{"compound": "trigonal InSbSSe2", "space_group": "P3m1, no. 156", "system": "+0.5% uniaxial strain along [11-20]", "method": "OFR2", "theoretical band gap [eV]": 0.48}
{"compound": "trigonal Mg2Al2Se5", "space_group": "P-3m1, no. 164", "system": "+4.5% shear strain between [1-100] and [0001]", "method": "r2SCAN+D3(BJ)", "theoretical band gap [eV]": 1.87}
{"compound": "tetragonal Pb7Si", "space_group": "P-4m2, no. 115", "method": "HSE", "theoretical band gap [eV]": 0.00}
{"compound": "orthorhombic RhSbS", "space_group": "Pmn21, no. 31", "system": "+1.5% uniaxial strain along [100]", "method": "HSEsol", "theoretical band gap [eV]": 0.60}